First-principles data

monoclinic Zr10FeSb5 in C2, hafnium dopant on a zirconium site (6-fold site), 1-in-20 replacement
functional: HSE12s
remark: doubtful: the cells may be in different spin or electronic states, so their differences needn't come from the stated change
spin polarization near the Fermi level: -1.45 %
total magnetic moment per cell: 5.231 μ_B

orthorhombic MnPt2Zn8 in Immm, (010) facet, 3.5 Å slab
functional: HSE06 hybrid DFT
remark: not the ground state; doubtful
spin polarization near the Fermi level: -23.58 %

Y2Co4Si3P in P4mm
functional: HISS
remark: doubtful: the average over energy may be far from the value at the Fermi level itself, and can even change the other way
spin polarization near the Fermi level: 3.11 %

hexagonal UCoAl in P-62m, (10-10) facet, 11.2 Å slab
functional: DFT (PBEsol)
spin polarization near the Fermi level: 50.66 %

tetragonal BaMnFeAs2 in I-4m2, (100) facet, 7.9 Å slab
functional: r²SCAN+rVV10
remark: doubtful
spin polarization near the Fermi level: 12.82 %

rhombohedral PdRuF6 in R-3
functional: r2SCAN meta-GGA
remark: doubtful: a missing or small moment may come from starting with too little spin, or none
spin polarization near the Fermi level: 2.19 %

cubic Ba2TaNbO6 in Fm-3m, iron dopant on a tantalum site, 1-in-4 replacement
functional: r2SCAN meta-GGA
spin polarization near the Fermi level: -32.18 %
highest spin moment of any atom: 3.638 μ_B

VTaC2, (100) film, about 13 Å thick, with Cr for the outermost V
functional: DFT (PBEsol)
remark: doubtful
spin polarization near the Fermi level: 13.83 %
highest spin moment of any atom: 0.603 μ_B

orthorhombic Ta2WVS8 in Pmm2
functional: r²SCAN+D3(BJ)
remark: doubtful
spin polarization near the Fermi level: -22.49 %

tetragonal Mn2NiAl3 in P4/mmm, (110) facet, 5.9 Å slab
functional: r2SCAN meta-GGA
remark: doubtful
spin polarization near the Fermi level: -30.28 %

monoclinic Ti4CrCN4 in C2/m, neutral titanium vacancy (next to 1 C and 5 N), supercell of 30 atoms
functional: DFT (PBEsol)
remark: not the ground state
spin polarization near the Fermi level: -11.68 %
total magnetic moment per cell: 5.434 μ_B
highest spin moment of any atom: 1.836 μ_B

Y3CoNi2 in P4/mmm, neutral Co-on-Y antisite (next to 8 Ni), 24-atom cell
functional: DFT (PBEsol)
remark: doubtful
spin polarization near the Fermi level: -0.79 %
total magnetic moment per cell: 1.655 μ_B
highest spin moment of any atom: 0.645 μ_B